Simulation summary

At the PBEsol level, Ca₂Zn₂S₃O (Pmm2, #25) shows a mean interatomic distance between sulfur and its 6 nearest neighbouring atoms of 2.659 Å.

According to PBEsol, the (001) surface of V2Mo5 (C2/m) (6.8 Å film) has a density of states N(E) averaged over approximately E_F ± 0.2 eV of 1.034 states/eV per atom.

According to SCAN+rVV10, lead at the tin position in Cu₂SnTe₃ (Cm, #8) (1 of 5 replaced) has a density of states N(E) averaged over approximately E_F ± 0.4 eV of 0.249 states/eV per atom.

At the PBEsol level, δ-TiH₂ (Fm3̄m, #225) (remark: doubtful: the average over energy may be far from the value at the Fermi level itself, and can even change the other way) shows a density of states N(E) averaged over approximately E_F ± 0.2 eV of 0.564 states/eV per atom.

At the PBEsol level, the (100) surface of Na₂TlNbO₄ (I4̄2m, #121) (5.9 Å thin film) shows an IP of 6.17 eV.

According to MACE-MPA-0 (machine-learned potential), CrIr₄Ru (Amm2, #38) has an isotropic shear modulus μ (Hill approximation) of 190.1 GPa, a polycrystalline Young's modulus (Hill) of 484.6 GPa, a highest phonon frequency at q = 0 for the cell used in the calculation of 263.8 cm-1, a mixing energy relative to CrRu₅ and CrIr₅ in the Amm2 structure of -48.30 meV per atom, a Hill-averaged Poisson ratio of 0.275 and a polycrystalline longitudinal sound velocity of 5.787 km s⁻¹.

According to PBEsol, La2OSe2 (Ibam) has a cell length a of 6.464 Å, a unit-cell parameter b of 12.10 Å and a unit-cell edge length c of 6.010 Å.

According to LDA, Mg₃IrCu₂ (P3̄m1, #164) has a density of states N(E) averaged over approximately E_F ± 0.4 eV of 0.339 states/eV per atom.

At the SG4 level, Sb substituting for Se (next to 3 Ta) in a sheet of TaMoSe4 (1 in 24) (remark: doubtful: it includes the strain energy of another functional's geometry) shows a substitutional energy of 2.23 eV.

According to HSEsol, a neutral missing silver atom in a sheet of AgBrCl (supercell size: 36 atoms) (remark: doubtful: the run may have ended in a false, metastable or unconverged electronic or spin state) has a density of states N(E) averaged over approximately E_F ± 0.4 eV of 0.571 states/eV per atom.

According to r²SCAN+rVV10, tantalum at the hafnium position (site 2 of 2) in Hf₄ZrS₁₀ (P3̄m1, #164) (1 of 12 replaced) (remark: doubtful: the moment doesn't fit the electron count, so bands are partly filled on this k-mesh) has a total spin moment m_s of the cell of 0.622 μB and a largest atomic spin magnetic moment of 0.238 μB.

At the PBEsol level, the (112̄0) surface of LaPdSi (P6₃/mmc, #194) (8.4 Å thin film) shows a surface formation energy of 1.43 J/m².